{"compound": "orthorhombic Na2Rh3PtB4", "space_group": "C222", "method": "r2SCAN", "magnetic moment per atom [μB/atom]": 0.00}
{"compound": "tetragonal Mn2Rh4AlSi", "space_group": "I4_1/amd", "method": "r2SCAN", "magnetic moment per atom [μB/atom]": 1.14}
{"compound": "HgAsO3", "space_group": "P-31m", "method": "r2SCAN", "magnetic moment per atom [μB/atom]": 0.00}
{"compound": "tetragonal TmBe2Ge2", "space_group": "I4/mmm", "method": "r2SCAN", "remark": "4f moments left out", "magnetic moment per atom [μB/atom]": 0.00}
{"compound": "hexagonal LaPtAl", "space_group": "P-62m", "method": "r2SCAN", "magnetic moment per atom [μB/atom]": 0.00}
{"compound": "HfTaN3", "space_group": "R-3", "method": "r2SCAN", "magnetic moment per atom [μB/atom]": 0.00}
{"compound": "hexagonal Cs2AgCrCl6", "method": "r2SCAN", "magnetic moment per atom [μB/atom]": 0.00}
{"compound": "tetragonal KNaAl2S4", "space_group": "I422", "method": "HSEsol", "magnetic moment per atom [μB/atom]": 0.00}
{"compound": "hexagonal iridium monoboride", "space_group": "P6_3/mmc", "method": "r2SCAN", "magnetic moment per atom [μB/atom]": 0.00}
{"compound": "MnF2", "space_group": "I4/m", "method": "r2SCAN+U", "magnetic moment per atom [μB/atom]": 0.00}
{"compound": "GeAs2Te", "space_group": "R-3m", "method": "r2SCAN+rVV10", "magnetic moment per atom [μB/atom]": 0.00}
{"compound": "orthorhombic CrWN2", "space_group": "Cmcm", "method": "r2SCAN", "magnetic moment per atom [μB/atom]": 0.00}
{"compound": "monoclinic NaNi3O6", "space_group": "C2/m", "method": "r2SCAN+U", "magnetic moment per atom [μB/atom]": 0.30}
{"compound": "rhombohedral SrFe2O(BO3)2", "space_group": "R-3", "method": "r2SCAN+U", "magnetic moment per atom [μB/atom]": 0.00}
{"compound": "orthorhombic ditellurium chloride", "space_group": "Pnma", "method": "r2SCAN", "magnetic moment per atom [μB/atom]": 0.00}
{"compound": "ZnMn2PN4", "space_group": "I-42m", "method": "r2SCAN", "magnetic moment per atom [μB/atom]": 0.00}